Relaxed structures from a DFT study of the etch step (*F)(*O)2(*OH)GaF2 → the surface without it + GaF3(g) (GaF3 leaving; once the site has reacted with 3 HF) on bare β-Ga2O3(010)

They can include metastable forms, forms that only their symmetry keeps from distorting, and reference structures, such as a clean host or a free molecule. Many lattices were held, and may come from another functional. Learned potentials proposed many of the starting structures, and made any amorphous part.

A slab (2 F, 48 Ga, 2 H and 72 O atoms), relaxed in r2SCAN+rVV10 with the first 40 atoms held:
124
Lattice="11.595 0 0 -2.9132 11.8541 0 0 0 22.5" pbc="T T F"
O 1.456 0.069 6.014
O 7.253 0.069 6.014
O 1.499 3.641 6.036
O 7.296 3.641 6.036
O 4.134 3.983 6
O 9.931 3.983 6
O -1.263 7.878 6
O 4.535 7.878 6
O 1.372 8.219 6.035
O 7.17 8.219 6.035
O 1.416 11.791 6.014
O 7.213 11.791 6.014
Ga 1.415 1.8 6.404
Ga 7.213 1.8 6.404
Ga -0.049 4.481 6.366
Ga 5.748 4.481 6.366
Ga 2.92 7.38 6.366
Ga 8.718 7.38 6.366
Ga 1.456 10.06 6.404
Ga 7.253 10.06 6.404
Ga 4.34 0.983 7.488
Ga 10.137 0.983 7.488
Ga 3.006 4.064 7.471
Ga 8.803 4.064 7.471
Ga -0.135 7.796 7.471
Ga 5.663 7.796 7.471
Ga -1.469 10.877 7.488
Ga 4.329 10.877 7.488
O 0.099 5.854 7.574
O 5.896 5.854 7.574
O 2.772 6.006 7.574
O 8.57 6.006 7.574
O 0.068 2.008 7.723
O 5.866 2.008 7.723
O 2.818 2.07 7.684
O 8.616 2.07 7.684
O 0.053 9.79 7.684
O 5.85 9.79 7.684
O 2.803 9.852 7.723
O 8.6 9.852 7.723
O 4.295 0.027 9.122
O 7.275 0.008 9.099
O 10.102 0.008 9.102
O 1.586 3.896 9.131
O 4.196 4.098 9.099
O 9.986 4.086 9.054
O -1.335 7.757 9.051
O 4.473 7.777 9.052
O 1.289 7.963 9.105
O 7.105 7.968 9.148
O -1.416 11.851 9.105
Ga 1.333 1.913 9.228
O 7.347 3.893 9.165
Ga 0.024 4.908 9.192
Ga 5.809 4.964 9.236
Ga 2.846 6.945 9.174
Ga 8.645 6.908 9.213
Ga 1.547 9.967 9.234
Ga 7.1 1.914 9.284
Ga 7.346 9.956 9.263
Ga -0.157 7.786 10.528
Ga 5.634 7.896 10.543
Ga 10.1 1.022 10.617
O 2.739 2.1 10.649
Ga 3.028 4.042 10.617
Ga 8.837 3.997 10.555
O 0.114 9.732 10.63
O 5.902 9.796 10.613
Ga -1.395 10.828 10.628
Ga 4.357 10.827 10.604
Ga 4.283 1.044 10.672
O 0.102 1.952 10.704
O 8.567 2.081 10.66
O 0.061 5.889 10.728
O 8.58 5.897 10.744
O 2.849 5.955 10.706
O 2.767 9.899 10.718
O 8.586 9.952 10.729
O 5.905 1.892 10.786
O 5.846 5.993 10.779
O -1.384 7.838 12.045
O 10.045 3.928 12.123
O 1.4 7.969 12.138
O 4.436 8.064 12.119
O 1.233 11.778 12.111
O 10.063 0.055 12.239
Ga 1.306 1.871 12.228
O 4.221 4.049 12.175
Ga 2.944 6.975 12.231
Ga 1.495 9.908 12.222
O -1.403 11.818 12.175
O 4.466 11.801 12.202
O 7.196 3.799 12.289
O 1.556 3.899 12.265
O 7.268 8.143 12.323
Ga -0.005 4.947 12.36
Ga 5.776 5.008 12.389
Ga 8.675 6.873 12.352
Ga 7.75 10.067 12.438
Ga 6.905 1.843 12.461
F 2.945 2.05 13.325
Ga 8.69 4.07 13.446
Ga -0.081 7.741 13.397
Ga 10.209 1.426 13.479
Ga 5.793 7.895 13.468
Ga 4.306 10.549 13.531
Ga 2.96 4.023 13.583
O 0.086 9.546 13.643
O 0.264 1.909 13.796
O 8.633 2.234 13.832
O 8.575 5.816 13.821
O 0.063 6.015 13.825
O 3.019 5.986 13.795
O 5.615 6.136 13.844
Ga -1.219 10.852 13.778
Ga 4.567 0.371 13.866
O 5.826 1.623 13.933
O 2.556 10.426 13.874
O 8.731 10.161 13.97
H 3.977 6.07 14.089
O 5.738 9.635 14.06
O 2.938 0.044 14.858
H 2.576 0.919 15.078
F 3.115 3.698 15.305

A slab (2 F, 48 Ga, 2 H and 72 O atoms), relaxed in r2SCAN+rVV10 with the first 40 atoms held:
124
Lattice="11.595 0 0 -2.9132 11.8541 0 0 0 22.5" pbc="T T F"
O 1.456 0.069 6.014
O 7.253 0.069 6.014
O 1.499 3.641 6.036
O 7.296 3.641 6.036
O 4.134 3.983 6
O 9.931 3.983 6
O -1.263 7.878 6
O 4.535 7.878 6
O 1.372 8.219 6.035
O 7.17 8.219 6.035
O 1.416 11.791 6.014
O 7.213 11.791 6.014
Ga 1.415 1.8 6.404
Ga 7.213 1.8 6.404
Ga -0.049 4.481 6.366
Ga 5.748 4.481 6.366
Ga 2.92 7.38 6.366
Ga 8.718 7.38 6.366
Ga 1.456 10.06 6.404
Ga 7.253 10.06 6.404
Ga 4.34 0.983 7.488
Ga 10.137 0.983 7.488
Ga 3.006 4.064 7.471
Ga 8.803 4.064 7.471
Ga -0.135 7.796 7.471
Ga 5.663 7.796 7.471
Ga -1.469 10.877 7.488
Ga 4.329 10.877 7.488
O 0.099 5.854 7.574
O 5.896 5.854 7.574
O 2.772 6.006 7.574
O 8.57 6.006 7.574
O 0.068 2.008 7.723
O 5.866 2.008 7.723
O 2.818 2.07 7.684
O 8.616 2.07 7.684
O 0.053 9.79 7.684
O 5.85 9.79 7.684
O 2.803 9.852 7.723
O 8.6 9.852 7.723
O 4.299 0.027 9.12
O 7.275 0.011 9.097
O 10.099 0.005 9.103
O 1.584 3.895 9.13
O 4.194 4.095 9.098
O 9.985 4.087 9.059
O -1.333 7.753 9.052
O 4.48 7.783 9.056
O 1.291 7.965 9.103
O 7.11 7.97 9.149
O -1.416 11.848 9.106
Ga 1.336 1.91 9.229
O 7.351 3.891 9.162
Ga 0.023 4.908 9.191
Ga 5.808 4.957 9.23
Ga 8.645 6.905 9.215
Ga 2.854 6.951 9.172
Ga 1.546 9.968 9.233
Ga 7.102 1.916 9.282
Ga 7.35 9.953 9.268
Ga -0.149 7.79 10.521
Ga 10.105 1.015 10.621
O 2.749 2.103 10.643
Ga 3.023 4.045 10.616
Ga 8.833 3.993 10.562
Ga 5.645 7.89 10.554
O 0.11 9.735 10.63
O 5.9 9.793 10.623
Ga -1.405 10.827 10.634
Ga 4.36 10.829 10.598
Ga 4.291 1.047 10.667
O 0.106 1.945 10.706
O 8.57 2.078 10.665
O 0.066 5.89 10.732
O 8.585 5.893 10.747
O 2.847 5.956 10.699
O 2.773 9.897 10.713
O 8.575 9.957 10.744
O 5.908 1.907 10.785
O 5.853 5.989 10.762
O -1.387 7.822 12.04
O 10.065 3.921 12.128
O 1.401 7.983 12.13
O 4.431 8.03 12.134
O 1.25 11.78 12.105
O 10.064 0.057 12.247
Ga 1.319 1.876 12.228
O 4.223 4.102 12.179
Ga 2.945 6.958 12.236
Ga 1.508 9.916 12.22
O -1.386 11.827 12.172
O 4.469 11.807 12.194
O 7.227 3.809 12.278
O 1.566 3.876 12.26
Ga 0.013 4.929 12.345
O 7.254 8.124 12.304
Ga 5.801 5.026 12.386
Ga 8.66 6.868 12.354
Ga 6.925 1.85 12.452
Ga 7.704 10.051 12.453
F 2.99 2.054 13.304
Ga -0.098 7.774 13.371
Ga 10.225 1.428 13.483
Ga 8.706 4.071 13.456
Ga 5.781 7.852 13.484
Ga 4.321 10.548 13.518
Ga 3.013 4.026 13.593
O 0.089 9.564 13.647
O 0.284 1.897 13.804
O 8.649 2.237 13.838
O 8.709 5.82 13.834
O 0.17 6.042 13.817
O 2.743 5.959 13.781
O 5.732 6.105 13.841
Ga -1.227 10.866 13.775
Ga 4.572 0.39 13.857
O 5.835 1.641 13.92
O 2.572 10.434 13.873
H 1.763 6.024 14.023
O 5.776 9.634 13.992
O 8.735 10.148 13.959
O 2.941 0.058 14.85
H 2.58 0.933 15.073
F 3.011 3.667 15.315

A slab (3 F, 48 Ga, 3 H and 72 O atoms), relaxed in r2SCAN+rVV10 with the first 40 atoms held:
126
Lattice="11.595 0 0 -2.9132 11.8541 0 0 0 22.5" pbc="T T F"
O 1.456 0.069 6.014
O 7.253 0.069 6.014
O 1.499 3.641 6.036
O 7.296 3.641 6.036
O 4.134 3.983 6
O 9.931 3.983 6
O -1.263 7.878 6
O 4.535 7.878 6
O 1.372 8.219 6.035
O 7.17 8.219 6.035
O 1.416 11.791 6.014
O 7.213 11.791 6.014
Ga 1.415 1.8 6.404
Ga 7.213 1.8 6.404
Ga -0.049 4.481 6.366
Ga 5.748 4.481 6.366
Ga 2.92 7.38 6.366
Ga 8.718 7.38 6.366
Ga 1.456 10.06 6.404
Ga 7.253 10.06 6.404
Ga 4.34 0.983 7.488
Ga 10.137 0.983 7.488
Ga 3.006 4.064 7.471
Ga 8.803 4.064 7.471
Ga -0.135 7.796 7.471
Ga 5.663 7.796 7.471
Ga -1.469 10.877 7.488
Ga 4.329 10.877 7.488
O 0.099 5.854 7.574
O 5.896 5.854 7.574
O 2.772 6.006 7.574
O 8.57 6.006 7.574
O 0.068 2.008 7.723
O 5.866 2.008 7.723
O 2.818 2.07 7.684
O 8.616 2.07 7.684
O 0.053 9.79 7.684
O 5.85 9.79 7.684
O 2.803 9.852 7.723
O 8.6 9.852 7.723
O 4.486 7.754 9.047
O 1.502 0.003 9.096
O 4.301 0.03 9.118
O 7.274 0.008 9.098
O 10.096 0.014 9.113
O 1.575 3.894 9.124
O 4.185 4.111 9.09
O 9.988 4.099 9.059
O -1.33 7.742 9.061
O 1.273 7.966 9.086
Ga 1.33 1.914 9.221
O 7.353 3.901 9.178
Ga 0.026 4.926 9.196
Ga 8.651 6.896 9.221
Ga 2.837 6.968 9.158
O 7.119 7.955 9.15
Ga 1.542 9.966 9.232
Ga 7.095 1.918 9.276
Ga 5.8 4.969 9.267
Ga 7.354 9.951 9.268
Ga -0.156 7.785 10.54
Ga 5.642 7.846 10.534
Ga 10.099 1.04 10.624
O 2.745 2.094 10.647
Ga 8.858 4.032 10.563
Ga 2.983 4.069 10.599
O 0.119 9.726 10.631
O 5.92 9.747 10.596
Ga -1.36 10.847 10.623
Ga 4.371 10.761 10.576
Ga 4.301 1.061 10.656
O 0.105 1.961 10.699
O 8.563 2.115 10.698
O 0.065 5.885 10.747
O 2.797 5.983 10.675
O 2.773 9.86 10.69
O 8.621 9.963 10.721
O 5.902 1.951 10.793
O 8.575 5.917 10.779
O 5.898 5.966 10.849
O 10.094 3.956 12.127
O 4.183 4.179 12.053
O -1.416 7.812 12.063
O 1.384 7.973 12.136
O 4.421 8.006 12.067
O 1.296 11.78 12.074
O 4.565 11.824 12.054
O 10.118 0.082 12.235
Ga 1.358 1.9 12.188
Ga 2.929 6.944 12.227
Ga 1.54 9.902 12.229
O -1.334 11.846 12.164
O 1.628 3.841 12.268
Ga 7.059 1.811 12.353
O 7.223 3.761 12.385
Ga 0.087 4.909 12.365
Ga 8.61 6.898 12.4
O 7.255 8.249 12.436
Ga 7.811 10.123 12.419
Ga 5.773 4.941 12.502
F 3.408 2.041 13.349
Ga -0.106 7.766 13.383
Ga 5.651 8.264 13.441
Ga 10.352 1.378 13.537
Ga 8.771 4.049 13.473
O 0.031 9.562 13.641
Ga 3.24 4.003 13.686
Ga 4.16 11.075 13.702
Ga 4.52 0.371 13.85
O 0.426 1.826 13.819
O 8.599 5.798 13.848
O 0.199 6.038 13.824
O 2.848 5.964 13.799
O 5.773 6.422 13.799
Ga -1.227 10.903 13.796
O 8.793 2.223 13.874
O 2.476 10.388 13.856
O 6.249 1.057 13.985
O 8.698 10.284 14.002
H 1.89 5.986 14.089
O 5.518 9.919 14.13
F 5.092 4.119 14.33
H 5.551 5.986 14.636
O 2.9 0.1 14.876
H 2.52 0.981 15.055
F 2.421 3.616 15.211

A slab (3 F, 48 Ga, 3 H and 72 O atoms), relaxed in r2SCAN+rVV10 with the first 40 atoms held:
126
Lattice="11.595 0 0 -2.9132 11.8541 0 0 0 22.5" pbc="T T F"
O 1.456 0.069 6.014
O 7.253 0.069 6.014
O 1.499 3.641 6.036
O 7.296 3.641 6.036
O 4.134 3.983 6
O 9.931 3.983 6
O -1.263 7.878 6
O 4.535 7.878 6
O 1.372 8.219 6.035
O 7.17 8.219 6.035
O 1.416 11.791 6.014
O 7.213 11.791 6.014
Ga 1.415 1.8 6.404
Ga 7.213 1.8 6.404
Ga -0.049 4.481 6.366
Ga 5.748 4.481 6.366
Ga 2.92 7.38 6.366
Ga 8.718 7.38 6.366
Ga 1.456 10.06 6.404
Ga 7.253 10.06 6.404
Ga 4.34 0.983 7.488
Ga 10.137 0.983 7.488
Ga 3.006 4.064 7.471
Ga 8.803 4.064 7.471
Ga -0.135 7.796 7.471
Ga 5.663 7.796 7.471
Ga -1.469 10.877 7.488
Ga 4.329 10.877 7.488
O 0.099 5.854 7.574
O 5.896 5.854 7.574
O 2.772 6.006 7.574
O 8.57 6.006 7.574
O 0.068 2.008 7.723
O 5.866 2.008 7.723
O 2.818 2.07 7.684
O 8.616 2.07 7.684
O 0.053 9.79 7.684
O 5.85 9.79 7.684
O 2.803 9.852 7.723
O 8.6 9.852 7.723
O 4.304 0.018 9.108
O 7.256 0.032 9.068
O 10.077 0.036 9.125
O 1.593 3.885 9.116
O 4.194 4.11 9.087
O 10 4.077 9.073
O -1.329 7.749 9.064
O 4.512 7.754 9.054
O 1.28 7.954 9.089
O -1.412 11.838 9.114
Ga 1.343 1.906 9.212
Ga 7.12 1.934 9.246
O 7.371 3.904 9.17
Ga 0.044 4.904 9.189
Ga 8.665 6.87 9.232
Ga 2.865 6.967 9.165
O 7.163 7.97 9.174
Ga 1.517 9.958 9.217
Ga 5.809 4.964 9.255
Ga 7.368 9.968 9.301
Ga -0.132 7.78 10.53
Ga 4.36 10.759 10.511
Ga 4.316 1.02 10.648
O 2.798 2.088 10.611
Ga 8.874 4.006 10.586
Ga 3.033 4.077 10.622
Ga 5.688 7.861 10.552
O 0.111 9.743 10.633
O 5.895 9.769 10.561
Ga 10.132 1.026 10.66
O 0.158 1.933 10.724
O 5.875 1.991 10.737
O 8.571 2.125 10.709
O 0.018 5.857 10.747
O 2.805 5.974 10.678
O 2.772 9.856 10.654
Ga -1.409 10.835 10.666
O 8.644 5.875 10.799
O 5.928 5.967 10.803
O 8.495 10.152 10.851
O 7.517 0.033 11.942
O -1.37 7.868 12.034
Ga 1.527 1.889 12.139
O 4.234 4.172 12.108
O 1.418 7.942 12.104
O 4.428 8.013 12.067
O 1.391 11.771 12.104
O 1.651 0.001 12.201
O 1.637 3.845 12.191
Ga 2.977 6.914 12.247
Ga 1.605 9.863 12.205
Ga 6.947 1.846 12.28
O 10.13 3.769 12.279
Ga 0.088 4.882 12.344
O 7.275 8.227 12.283
O 10.155 0.343 12.404
Ga 8.645 6.966 12.36
O 7.224 3.76 12.473
Ga 5.794 5.051 12.511
Ga 7.605 10.218 12.611
F 3.199 2.032 13.311
Ga 10.301 1.887 13.416
Ga -0.07 7.749 13.356
Ga 5.758 8.033 13.408
Ga 8.694 4.179 13.639
Ga 4.365 11.041 13.556
Ga 3.234 4.012 13.729
O 0.159 9.542 13.652
O 5.835 9.906 13.732
O 0.492 1.905 13.826
O 2.802 5.932 13.808
O 8.767 5.936 13.834
O 0.199 6.016 13.795
O 5.809 6.294 13.838
O 2.692 10.322 13.797
Ga -1.151 10.838 13.774
Ga 4.695 0.231 13.888
O 6.374 1.029 13.951
H 1.825 5.955 14.046
O 8.793 10.209 14.004
O 8.954 2.54 14.384
H 0.903 2.63 14.397
F 4.789 3.775 14.626
O 3.068 0.021 14.871
F 1.915 3.605 14.971
H 2.744 0.911 15.083

A slab (3 F, 48 Ga, 3 H and 72 O atoms), relaxed in r2SCAN+rVV10 with the first 40 atoms held:
126
Lattice="11.595 0 0 -2.9132 11.8541 0 0 0 22.5" pbc="T T F"
O 1.456 0.069 6.014
O 7.253 0.069 6.014
O 1.499 3.641 6.036
O 7.296 3.641 6.036
O 4.134 3.983 6
O 9.931 3.983 6
O -1.263 7.878 6
O 4.535 7.878 6
O 1.372 8.219 6.035
O 7.17 8.219 6.035
O 1.416 11.791 6.014
O 7.213 11.791 6.014
Ga 1.415 1.8 6.404
Ga 7.213 1.8 6.404
Ga -0.049 4.481 6.366
Ga 5.748 4.481 6.366
Ga 2.92 7.38 6.366
Ga 8.718 7.38 6.366
Ga 1.456 10.06 6.404
Ga 7.253 10.06 6.404
Ga 4.34 0.983 7.488
Ga 10.137 0.983 7.488
Ga 3.006 4.064 7.471
Ga 8.803 4.064 7.471
Ga -0.135 7.796 7.471
Ga 5.663 7.796 7.471
Ga -1.469 10.877 7.488
Ga 4.329 10.877 7.488
O 0.099 5.854 7.574
O 5.896 5.854 7.574
O 2.772 6.006 7.574
O 8.57 6.006 7.574
O 0.068 2.008 7.723
O 5.866 2.008 7.723
O 2.818 2.07 7.684
O 8.616 2.07 7.684
O 0.053 9.79 7.684
O 5.85 9.79 7.684
O 2.803 9.852 7.723
O 8.6 9.852 7.723
O 4.311 0.025 9.115
O 7.281 0.014 9.1
O 10.088 0.009 9.101
O 1.579 3.892 9.123
O 4.177 4.098 9.106
O 9.985 4.076 9.062
O -1.334 7.753 9.052
O 4.484 7.786 9.056
O 1.287 7.965 9.097
O 7.113 7.974 9.149
O -1.408 11.851 9.098
Ga 1.341 1.915 9.23
O 7.351 3.891 9.175
Ga 0.025 4.907 9.195
Ga 5.791 4.958 9.243
Ga 8.643 6.907 9.216
Ga 2.855 6.955 9.172
Ga 1.542 9.962 9.227
Ga 7.1 1.923 9.259
Ga 7.349 9.953 9.261
Ga -0.151 7.775 10.523
Ga 10.121 1.009 10.621
Ga 4.304 1.064 10.647
O 2.757 2.085 10.636
Ga 8.846 4.012 10.567
Ga 5.647 7.885 10.559
O 0.114 9.73 10.628
O 5.904 9.795 10.622
Ga -1.388 10.844 10.629
Ga 4.358 10.817 10.594
O 0.116 1.927 10.71
O 8.56 2.07 10.714
Ga 2.991 4.056 10.651
O 0.061 5.882 10.739
O 2.837 5.977 10.699
O 2.774 9.886 10.705
O 8.59 9.975 10.725
O 5.932 1.901 10.781
O 8.591 5.902 10.754
O 5.865 5.992 10.774
O -1.386 7.835 12.043
O 10.089 3.919 12.126
O 4.215 4.119 12.132
O 1.416 7.979 12.139
O 4.429 8.052 12.141
O 1.281 11.771 12.069
O 10.041 0.04 12.236
Ga 1.362 1.901 12.237
O 1.611 3.848 12.21
Ga 1.489 9.9 12.193
O -1.354 11.833 12.175
O 4.441 11.785 12.209
Ga 7.102 1.847 12.33
O 7.235 3.814 12.303
Ga 2.959 6.942 12.252
O 7.264 8.15 12.295
Ga 0.077 4.897 12.359
Ga 5.784 5.018 12.417
Ga 8.662 6.876 12.366
Ga 7.722 10.052 12.421
F 3.125 2.012 13.321
Ga 8.739 4.086 13.449
Ga -0.086 7.756 13.37
Ga 10.255 1.398 13.478
Ga 5.792 7.879 13.484
Ga 4.294 10.514 13.528
O 0.083 9.564 13.635
Ga 4.483 0.352 13.823
O 0.314 1.829 13.803
O 8.659 2.217 13.787
Ga 3.206 4.011 13.751
O 8.752 5.828 13.844
O 0.207 6.034 13.808
O 2.835 5.959 13.809
O 5.818 6.146 13.829
Ga -1.249 10.851 13.769
O 5.866 1.589 13.86
O 2.543 10.482 13.897
O 8.71 10.156 13.953
H 1.87 5.972 14.08
O 5.74 9.633 14.052
H 5.52 2.472 14.232
F 4.845 3.7 14.635
O 2.898 0.053 14.87
H 2.51 0.928 15.06
F 2.109 3.689 15.113

A slab (3 F, 48 Ga, 3 H and 72 O atoms), relaxed in r2SCAN+rVV10 with the first 40 atoms held:
126
Lattice="11.595 0 0 -2.9132 11.8541 0 0 0 22.5" pbc="T T F"
O 1.456 0.069 6.014
O 7.253 0.069 6.014
O 1.499 3.641 6.036
O 7.296 3.641 6.036
O 4.134 3.983 6
O 9.931 3.983 6
O -1.263 7.878 6
O 4.535 7.878 6
O 1.372 8.219 6.035
O 7.17 8.219 6.035
O 1.416 11.791 6.014
O 7.213 11.791 6.014
Ga 1.415 1.8 6.404
Ga 7.213 1.8 6.404
Ga -0.049 4.481 6.366
Ga 5.748 4.481 6.366
Ga 2.92 7.38 6.366
Ga 8.718 7.38 6.366
Ga 1.456 10.06 6.404
Ga 7.253 10.06 6.404
Ga 4.34 0.983 7.488
Ga 10.137 0.983 7.488
Ga 3.006 4.064 7.471
Ga 8.803 4.064 7.471
Ga -0.135 7.796 7.471
Ga 5.663 7.796 7.471
Ga -1.469 10.877 7.488
Ga 4.329 10.877 7.488
O 0.099 5.854 7.574
O 5.896 5.854 7.574
O 2.772 6.006 7.574
O 8.57 6.006 7.574
O 0.068 2.008 7.723
O 5.866 2.008 7.723
O 2.818 2.07 7.684
O 8.616 2.07 7.684
O 0.053 9.79 7.684
O 5.85 9.79 7.684
O 2.803 9.852 7.723
O 8.6 9.852 7.723
O -1.343 7.775 9.049
O 4.457 7.756 9.046
O 1.491 0.024 9.069
O 4.309 0.053 9.139
O 1.58 3.915 9.089
O 4.14 4.14 9.14
O 9.951 4.119 9.097
O 7.107 7.946 9.138
O 1.299 7.974 9.128
O 4.397 11.843 9.11
O 7.199 11.835 9.066
Ga 1.374 1.96 9.196
O 7.34 3.886 9.2
Ga 0.022 4.9 9.202
Ga 5.78 4.945 9.237
Ga 2.835 6.893 9.217
Ga 8.652 6.891 9.216
Ga 7.361 9.932 9.24
Ga 1.559 9.977 9.223
Ga 7.119 1.913 9.259
Ga 10.116 1.028 10.549
Ga -0.18 7.81 10.528
Ga 5.633 7.845 10.515
O 0.062 1.994 10.605
Ga 8.839 4.03 10.647
O 0.101 9.772 10.63
O 5.953 9.757 10.601
Ga 4.386 10.773 10.601
Ga -1.408 10.865 10.576
Ga 4.341 1.139 10.662
O 2.746 2.095 10.651
O 8.587 2.066 10.677
O 0.084 5.943 10.709
O 2.742 9.944 10.728
O 8.65 9.86 10.692
O 6.034 1.815 10.82
Ga 3.058 4.066 10.815
O 8.571 5.929 10.777
O 2.871 6.017 10.843
O 5.879 5.956 10.793
O 4.478 8.142 12.029
O 7.111 11.778 12.017
O 4.169 0.047 12.137
O 1.535 0.082 12.057
Ga 1.215 2.023 12.1
O 4.344 3.819 12.133
O 1.564 3.871 12.118
O 10.157 4.02 12.15
O -1.416 7.832 12.085
O 1.368 8.101 12.184
Ga 1.404 10.012 12.169
Ga 7.324 1.738 12.328
Ga 5.814 4.783 12.315
Ga 2.934 7.115 12.316
Ga 7.667 10.002 12.303
O 4.436 11.655 12.256
O 7.419 3.718 12.375
Ga 0.139 5.011 12.353
Ga 8.619 6.876 12.383
O 7.258 8.178 12.529
Ga -0.104 7.847 13.412
Ga 10.5 0.812 13.577
O 8.934 1.865 13.604
Ga 9 3.792 13.582
Ga 5.551 7.788 13.561
O -0.117 9.708 13.636
Ga 4.242 10.395 13.572
O 6.01 6.027 13.703
Ga -1.314 11.131 13.72
O 0.433 1.757 13.779
O 8.67 5.731 13.812
O 0.268 6.13 13.802
Ga 4.661 0.354 13.867
O 6.017 1.581 13.905
O 2.47 10.46 13.921
O 8.453 10.805 13.932
O 3.493 7.078 14.074
O 5.561 9.478 14.283
H 5.988 2.424 14.441
H 3.318 6.306 14.624
O 2.933 0.4 14.685
H 2.536 1.271 14.851
Ga 7.233 5.351 15.029
F 6.113 3.862 15.075
F 8.621 3.936 15.429
F 7.07 6.486 16.356

A slab (47 Ga, 3 H and 72 O atoms), relaxed in r2SCAN+rVV10 with the first 40 atoms held:
122
Lattice="11.595 0 0 -2.9132 11.8541 0 0 0 22.5" pbc="T T F"
O 1.456 0.069 6.014
O 7.253 0.069 6.014
O 1.499 3.641 6.036
O 7.296 3.641 6.036
O 4.134 3.983 6
O 9.931 3.983 6
O -1.263 7.878 6
O 4.535 7.878 6
O 1.372 8.219 6.035
O 7.17 8.219 6.035
O 1.416 11.791 6.014
O 7.213 11.791 6.014
Ga 1.415 1.8 6.404
Ga 7.213 1.8 6.404
Ga -0.049 4.481 6.366
Ga 5.748 4.481 6.366
Ga 2.92 7.38 6.366
Ga 8.718 7.38 6.366
Ga 1.456 10.06 6.404
Ga 7.253 10.06 6.404
Ga 4.34 0.983 7.488
Ga 10.137 0.983 7.488
Ga 3.006 4.064 7.471
Ga 8.803 4.064 7.471
Ga -0.135 7.796 7.471
Ga 5.663 7.796 7.471
Ga -1.469 10.877 7.488
Ga 4.329 10.877 7.488
O 0.099 5.854 7.574
O 5.896 5.854 7.574
O 2.772 6.006 7.574
O 8.57 6.006 7.574
O 0.068 2.008 7.723
O 5.866 2.008 7.723
O 2.818 2.07 7.684
O 8.616 2.07 7.684
O 0.053 9.79 7.684
O 5.85 9.79 7.684
O 2.803 9.852 7.723
O 8.6 9.852 7.723
O 1.502 0.004 9.094
O 4.304 0.014 9.101
O 7.287 0.037 9.063
O 1.581 3.891 9.117
O 4.15 4.131 9.146
O 9.97 4.075 9.065
O -1.323 7.764 9.056
O 4.488 7.763 9.074
O 1.31 7.949 9.1
O 7.169 11.85 9.096
Ga 1.351 1.92 9.208
O 7.338 3.905 9.178
Ga 0.015 4.893 9.188
Ga 5.777 4.969 9.249
Ga 2.865 6.905 9.221
Ga 8.66 6.906 9.215
O 7.128 7.977 9.16
Ga 1.54 9.949 9.212
Ga 7.105 1.94 9.251
Ga 7.374 9.952 9.283
Ga -0.123 7.784 10.524
Ga 4.354 10.845 10.538
Ga 4.318 1.031 10.635
Ga 10.08 0.978 10.626
O 0.064 1.922 10.636
Ga 8.838 4.001 10.588
Ga 5.665 7.915 10.558
O 0.106 9.76 10.611
O 5.897 9.808 10.601
Ga -1.401 10.865 10.635
O 5.937 1.879 10.748
O 2.774 2.074 10.671
O 8.552 2.058 10.708
Ga 2.962 4.053 10.716
O 0.092 5.89 10.711
O 8.61 5.9 10.748
O 2.783 9.897 10.677
O 2.948 5.988 10.818
O 5.842 6.015 10.794
O 8.574 10.016 10.784
Ga 1.227 1.956 12.131
O 1.583 3.821 12.099
O 10.126 3.917 12.12
O 4.375 3.957 12.132
O -1.342 7.851 12.052
O 1.4 7.992 12.051
O 1.289 11.78 12.09
O 1.587 0.067 12.152
O 7.318 3.828 12.238
O 4.461 8.204 12.237
Ga 1.494 9.905 12.158
O 4.475 11.744 12.175
O 10.089 0.07 12.276
Ga 0.115 4.92 12.335
O 7.327 8.113 12.272
Ga 7.055 1.838 12.351
Ga 5.873 5.024 12.395
Ga 8.736 6.862 12.356
Ga 2.975 7.016 12.368
Ga 7.721 10.052 12.531
H 4.461 3.17 12.703
Ga 4.416 10.245 13.275
Ga 8.785 4.081 13.448
Ga -0.021 7.764 13.369
Ga 10.28 1.429 13.507
Ga 5.905 7.82 13.498
O 0.147 9.586 13.638
O 5.733 1.816 13.683
Ga -1.135 10.926 13.726
Ga 4.834 0.279 13.794
O 0.353 1.915 13.797
O 8.693 2.239 13.839
O 8.77 5.823 13.845
O 0.221 6.031 13.79
O 5.868 6.086 13.844
O 2.688 10.372 13.807
O 5.977 9.635 13.939
O 8.828 10.233 13.979
O 2.987 6.469 14.064
H 2.111 6.096 14.265
O 3.093 0.211 14.672
H 2.751 1.055 14.998
